First-principles data

At the HSE06 band edges on the r²SCAN+rVV10 line-up level, an orthorhombic (Pca2_1) ZrO2(001) ferroelectric capacitor with Ti-terminated TiN(111) electrodes at zero bias (8 cation planes thick, rock-salt TiN strained to fit the film, abrupt single-domain model, polarization counted from cubic fluorite, with 1/2 N added for each outermost cation at its top interface, polarized away from the top interface) (remark: this method missed its lab check; a band edge is near the Fermi level in r2SCAN+rVV10, so carriers may spill into the film; electrons in the film probably pin an interface's barrier) shows an electron barrier (interface that the polarization points away from) of 1.34 eV, an electron barrier (interface that the polarization points toward) of 0.66 eV, a hole barrier (interface that the polarization points away from) of 4.23 eV and a hole barrier (interface that the polarization points toward) of 4.90 eV.
At the optB88-vdW on rev-vdW-DF2 geometries level, an ordered monolayer of the thiol C4H10S (R-SH → RS* + H*, R = butyl, H* on a surface anion) on bare tetragonal SrTiO3(001), SrO-ended (remark: this kind of calculation missed its lab check; at one density or more, protons moved, so the layer isn't quite the equation's product) shows a packing density with the lowest energy per molecule (out of 3.3 and 4.95) of 3.30 molecules/nm².
According to r²SCAN+rVV10, the band of the antisymmetric C-H stretch of CH3 bonded to Si (6 modes per cell) at the reacting site after the step O-H* + SiMe3(NMe2) → O-SiMe3* + HNMe2 on GaAs(110) passivated with one OH group on every outermost Ga and one H atom on every outermost As (supercell cross-section 1.4 nm²) (remark: the product may have lower forms) has a mean length of the stretching bonds of 1.095 Å and a Cartesian force constant between the bond's two atoms (along the bond) of 29.9 eV/Å².
At the r2SCAN meta-GGA level, ferroelectric Pca21-phase Hf0.5Zr0.5O2 with uncompensated V_O (1.56% of O sites) (Hf16Zr16O63 SQS (one configuration), (111) film strained biaxially by +2%, collective polarization reversal, o-t-o path) (remark: the same calculation in r2SCAN+rVV10 missed its lab check; real films switch at far lower fields) shows an intrinsic coercive field from the path's steepest slope (forward) of 10.1 MV/cm and an intrinsic coercive field from the path's steepest slope (backward) of 10.0 MV/cm.